When a Ge atom (bonded to 3 Si at 2.40 to 2.66 Å and 1 Ge at 2.44 Å; 3.5 Å from the defect's centre; 0.9 Å into the Si0.5Ge0.5 from the interface) at a Ge vacancy (charge -2; 3.5 Å into the Si0.5Ge0.5 from the interface) in a stack of pseudomorphic Si$_{0.5}$Ge$_{0.5}$ layer on the Si(001) substrate is calculated with r²SCAN ΔSCF on HSE06 geometries (remark: atoms' shifts narrowly missed their lab check; one small model of the interface), the Ge 2p XPS peak shift towards higher binding energy from the mean peak position inside defect-free Si$_{0.5}$Ge$_{0.5}$ is -0.87 eV.
We ran PBEsol ΔSCF on r²SCAN geometries on a Ge$_{La}$-Si$_{La}$ pair in hexagonal lanthanum(III) oxide (charge 0, atom: Ge with 3 O at 1.90 to 2.11 Å, part of the defect) (remark: such values missed their lab check) and found that its ΔE$_{B}$(Ge 2p) relative to Ge_La (q = +1) is -1.18 eV.
We ran PBEsol ΔSCF on HSE06 geometries on a Ge atom (bonded to 3 Ge at 2.53 to 2.64 Å; 0.0 Å from the defect's centre; 0.5 Å into the Ge from the interface) at a Ge dangling bond (backed by three Ge) (charge -1; 0.5 Å into the Ge from the interface) in a stack of nitrided GeO$_{2}$/Ge(001) (remark: atoms' shifts narrowly missed their lab check; one small model of the interface) and found that its ΔBE(Ge 2p) vs. the interior mean of defect-free Ge is -0.81 eV, its initial-state contribution to the Ge 2p core-level shift relative to the mean line position inside the defect-free Ge is -0.83 eV and its contribution of final-state effects to ΔE$_{B}$(Ge 2p), measured from the mean E$_{B}$ inside the Ge without the defect is 0.02 eV.
When a Ge$_{Y}$-H$_{i}$ pair in bixbyite yttrium(III) oxide (charge +2, on the Y site with 6 O at 2.25 to 2.33 Å, atom: Ge with 4 O at 1.80 to 1.83 Å, part of the defect) is calculated with r²SCAN ΔSCF (remark: such values missed their lab check), the ΔE$_{B}$(Ge 2p) relative to Ge_Y (q = +1) is 0.28 eV, the initial-state contribution to the Ge 2p core-level shift relative to substitutional Ge on the Y site in charge state +1 is 0.26 eV and the final-state contribution to the Ge 2p core-level shift relative to Ge on the Y site in charge state +1 is 0.02 eV.
When Pd$_{Ge}$ in rutile germanium oxide (space group P4$_{2}$/mnm) (charge 0, atom: Ge with 6 O at 1.86 to 1.92 Å, 2.9 Å from the defect) is calculated with r²SCAN ΔSCF (remark: such values missed their lab check), the Ge 2p BE shift vs. pristine crystal is -0.16 eV, the initial-state contribution to the Ge 2p core-level shift relative to the perfect crystal is -0.13 eV and the final-state contribution to the Ge 2p core-level shift relative to the perfect crystal is -0.03 eV.
We ran HSE06 ΔSCF on a Ge atom (bonded to 1 O at 1.86 Å, 1 Cl at 2.11 Å and 2 Ge at 2.45 to 2.49 Å; bonded to the added Cl; 0.8 Å into the Ge from the interface) at a Ge dangling bond (backed by two Ge and one O) with added Cl (charge 0; 0.1 Å into the amorphous HfO2 from the interface) in a stack of HfO$_{2}$/Ge(001) (remark: atoms' shifts narrowly missed their lab check; one small model of the interface) and found that its E$_{B}$(Ge 2p, with defect) − E$_{B}$(Ge 2p, same atom without defect) is 0.37 eV.
We ran HSE06 ΔSCF on r²SCAN geometries on a Ga$_{Ge}$-V$_{Ge}$ pair in diamond-cubic germanium (space group Fd$\bar{3}$m) (at the measured lattice, charge -3, atom: Ge with 1 Ga at 2.42 Å and 3 Ge at 2.44 to 2.47 Å, 2.4 Å from the defect) (remark: such values missed their lab check; one k-point can split like atoms by about 0.3 eV) and found that its Ge 2p BE shift vs. pristine crystal is -0.73 eV.